First-principles data

Task: estimate the DD-PBE0 on HSE06 geometries result for Mn incorporated on the Ti sublattice in tetragonal strontium titanate (charge -1, spin 2, about C1 symmetry, nucleus: O with 1 Ti at 1.93 Å, 1 Mn at 1.94 Å and 4 Sr at 2.71 to 2.79 Å, 1.94 Å from the atom with the most spin) (remark: some of the distortion may be the host's own).
Answer: isotropic ¹⁷O hyperfine constant A_iso -0.03 MHz, ¹⁷O anisotropic hfi parameter (A∥ − a)/2 1.34 MHz, eQV_zz/h at the ¹⁷O nucleus -3.00 MHz and site spin magnetisation (Voronoi-cell integration) 0.021 electrons

Q: What does DD-PBE0 on HSE06 geometries give for Co incorporated on the Hf sublattice in HZO (HfZrO4) (Pc) (polar orthorhombic phase, Hf and Zr in alternate (001) planes, charge 0, spin 5/2, about C1 symmetry, nucleus: O with 1 Hf at 2.02 Å, 1 Co at 2.09 Å and 1 Zr at 2.12 Å, 2.09 Å from the atom with the most spin) (remark: a lower, rearranged state exists)?
A: The isotropic ¹⁷O hyperfine constant A_iso is -12.0 MHz, the ¹⁷O anisotropic hfi parameter (A∥ − a)/2 is -3.65 MHz, the eQV_zz/h at the ¹⁷O nucleus is -2.35 MHz and the site spin magnetisation (Voronoi-cell integration) is 0.140 electrons.

Task: estimate the HSE06 result for Zn incorporated on the Hf sublattice in zircon-type hafnium silicate (charge -1, spin 1/2, about Cs symmetry, nucleus: O with 1 Si at 1.63 Å and 2 Hf at 2.12 to 2.30 Å, 2.64 Å from the atom with the most spin, mean of 2 alike) (remark: this charge is never the stable one).
Answer: isotropic ¹⁷O hyperfine constant A_iso -6.26 MHz, ¹⁷O anisotropic hfi parameter (A∥ − a)/2 -7.88 MHz, eQV_zz/h at the ¹⁷O nucleus -2.60 MHz, EFG asymmetry parameter η 0.80, site spin magnetisation (Voronoi-cell integration) 0.043 electrons and local s-channel spin population (PAW-sphere projection) 0.001 electrons

Q: What does HSE06 give for a defect pair of Li incorporated on the Ga sublattice and In incorporated on the Ga sublattice in beta-gallium oxide (C2/m) (charge -1, spin 1/2, on the Ga site with 4 O at a mean 1.84 Å and the Ga site with 6 O at a mean 2.00 Å, about C1 symmetry, nucleus: O with 2 Ga at 1.78 to 1.84 Å and 1 Li at 1.83 Å, 2.77 Å from the atom with the most spin)?
A: The isotropic ¹⁷O hyperfine constant A_iso is -8.39 MHz, the ¹⁷O anisotropic hfi parameter (A∥ − a)/2 is -8.13 MHz, the eQV_zz/h at the ¹⁷O nucleus is -5.59 MHz, the EFG asymmetry parameter η is 0.66, the site spin magnetisation (Voronoi-cell integration) is 0.046 electrons and the local s-channel spin population (PAW-sphere projection) is 0.001 electrons.

Task: estimate the r2SCAN on HSE06 geometries result for a defect pair of Y incorporated on the Hf sublattice and La incorporated on the Hf sublattice in baddeleyite-type hafnium oxide (charge -1, spin 1/2, about C1 symmetry, nucleus: O with 1 O at 2.13 Å, 3 Hf at 2.20 to 2.21 Å and 1 Y at 2.46 Å, 2.13 Å from the atom with the most spin) (remark: this charge is never the stable one; in a test radical the isotropic part was over 25% off the all-electron value).
Answer: isotropic ¹⁷O hyperfine constant A_iso -83.2 MHz and ¹⁷O anisotropic hfi parameter (A∥ − a)/2 -60.6 MHz

Task: estimate the DD-PBE0 on HSE06 geometries result for Ir incorporated on the Zn sublattice in wurtzite zinc oxide (charge 0, spin 3/2, about C3v symmetry, nucleus: O with 4 Zn at 1.96 to 1.98 Å, 5.02 Å from the atom with the most spin, mean of 6 alike).
Answer: isotropic ¹⁷O hyperfine constant A_iso -1.09 MHz, ¹⁷O anisotropic hfi parameter (A∥ − a)/2 -0.18 MHz and site spin magnetisation (Voronoi-cell integration) 0.003 electrons

Q: What does HSE06 give for a defect pair of Ti incorporated on the Zr sublattice and Si incorporated on the Zr sublattice in monoclinic zirconia (charge -1, spin 1/2, about C1 symmetry, nucleus: O with 1 Ti at 2.06 Å and 3 Zr at 2.18 to 2.31 Å, 2.06 Å from the atom with the most spin)?
A: The isotropic ¹⁷O hyperfine constant A_iso is 2.84 MHz, the ¹⁷O anisotropic hfi parameter (A∥ − a)/2 is -1.47 MHz, the eQV_zz/h at the ¹⁷O nucleus is -0.81 MHz, the EFG asymmetry parameter η is 0.63, the site spin magnetisation (Voronoi-cell integration) is 0.008 electrons and the site-projected net spin of p character (PAW sphere) is -0.004 electrons.

Q: What does HSE06 give for a defect pair of N incorporated on the O sublattice and Ge incorporated on the Y sublattice in cubic yttrium oxide (Ia-3) (charge -1, spin 1/2, on the Y site with 6 O at a mean 2.28 Å, about C1 symmetry, nucleus: O with 3 Y at 2.19 to 2.20 Å, 2.9 Å from the atom with the most spin) (remark: this charge is never the stable one)?
A: The isotropic ¹⁷O hyperfine constant A_iso is -23.3 MHz, the ¹⁷O anisotropic hfi parameter (A∥ − a)/2 is -4.99 MHz, the eQV_zz/h at the ¹⁷O nucleus is -0.58 MHz, the EFG asymmetry parameter η is 0.76, the site spin magnetisation (Voronoi-cell integration) is 0.042 electrons and the local s-channel spin population (PAW-sphere projection) is 0.003 electrons.

Q: What does PBEsol on HSE06 geometries give for a defect pair of a native O interstitial and S incorporated on the O sublattice in alpha-quartz silica (charge +1, spin 1/2, about C1 symmetry, nucleus: O with 2 Si at 1.59 to 1.63 Å, 2.93 Å from the atom with the most spin)?
A: The isotropic ¹⁷O hyperfine constant A_iso is -1.48 MHz, the ¹⁷O anisotropic hfi parameter (A∥ − a)/2 is -3.10 MHz, the eQV_zz/h at the ¹⁷O nucleus is -4.66 MHz and the site spin magnetisation (Voronoi-cell integration) is 0.019 electrons.

Task: estimate the PBEsol on HSE06 geometries result for F on O's site next to Mg on Al's site in α-Al2O3 (R-3c) (charge +1, spin 1/2, about C1 symmetry, nucleus: O with 4 Al at 1.86 to 2.01 Å, 2.62 Å from the atom with the most spin) (remark: HSE06, which gave the structure, may spread the hole too far).
Answer: isotropic ¹⁷O hyperfine constant A_iso -0.51 MHz, ¹⁷O anisotropic hfi parameter (A∥ − a)/2 -6.58 MHz, eQV_zz/h at the ¹⁷O nucleus 2.05 MHz and site spin magnetisation (Voronoi-cell integration) 0.039 electrons

Task: estimate the DD-PBE0 on HSE06 geometries result for Y on Zr's site next to interstitial H in ZrSiO4 (I41/amd) (charge -1, spin 1/2, about C1 symmetry, nucleus: O with 1 H at 0.98 Å, 1 Si at 1.68 Å, 1 Zr at 2.33 Å and 1 Y at 2.50 Å, 2.33 Å from the atom with the most spin) (remark: this charge is never the stable one).
Answer: isotropic ¹⁷O hyperfine constant A_iso 5.68 MHz, ¹⁷O anisotropic hfi parameter (A∥ − a)/2 -0.88 MHz, eQV_zz/h at the ¹⁷O nucleus -6.29 MHz and site spin magnetisation (Voronoi-cell integration) 0.026 electrons

Q: What does r2SCAN on HSE06 geometries give for a defect pair of Ti incorporated on the Mg sublattice and Al incorporated on the Mg sublattice in rock-salt magnesium oxide (charge +1, spin 1, about C2v symmetry, nucleus: O with 5 Mg at 2.05 to 2.11 Å and 1 Ti at 2.17 Å, 2.17 Å from the atom with the most spin, mean of 2 alike) (remark: in a test radical the isotropic part was over 25% off the all-electron value)?
A: The isotropic ¹⁷O hyperfine constant A_iso is -1.97 MHz and the ¹⁷O anisotropic hfi parameter (A∥ − a)/2 is -1.57 MHz.

Task: estimate the DD-PBE0 on HSE06 geometries result for a defect pair of P incorporated on the Ge sublattice and Al incorporated on the Ge sublattice in alpha-quartz germanium dioxide (P3_121) (charge +1, spin 1/2, about C1 symmetry, nucleus: O with 1 Al at 1.71 Å and 1 Ge at 1.73 Å, 2.7 Å from the atom with the most spin) (remark: HSE06, which gave the structure, may spread the hole too far).
Answer: isotropic ¹⁷O hyperfine constant A_iso -13.1 MHz, ¹⁷O anisotropic hfi parameter (A∥ − a)/2 -12.0 MHz, eQV_zz/h at the ¹⁷O nucleus -5.71 MHz and site spin magnetisation (Voronoi-cell integration) 0.067 electrons

Q: What does HSE06 give for N on O's site next to Zn on Sn's site in rutile SnO2 (P42/mnm) (charge 0, spin 1/2, about C1 symmetry, nucleus: O with 3 Sn at 2.05 to 2.08 Å, 2.8 Å from the atom with the most spin)?
A: The isotropic ¹⁷O hyperfine constant A_iso is -9.19 MHz, the ¹⁷O anisotropic hfi parameter (A∥ − a)/2 is -4.66 MHz, the eQV_zz/h at the ¹⁷O nucleus is 6.46 MHz, the EFG asymmetry parameter η is 0.16, the site spin magnetisation (Voronoi-cell integration) is 0.025 electrons and the local s-channel spin population (PAW-sphere projection) is 0.001 electrons.